First-principles data

[SevenNet-0 (machine-learned potential)] HfZrWC2 (space group R3m): lowest zone-center optical phonon frequency (negative if imaginary) = 86.28 1/cm
[MS-B86bl] PbSi2Ge3 (space group P3m1, no. 156): density of electronic states g(E) within roughly 0.4 eV on either side of the Fermi level = 0.206 states/eV per atom
[GW (G0W0 from r2SCAN)] Li2SrTe2 (space group P-3m1): computed minimum direct energy gap = 4.516 eV
[DFT (LDA)] BaSrAuP (space group F-43m, no. 216): electron effective mass m* = 0.12 m₀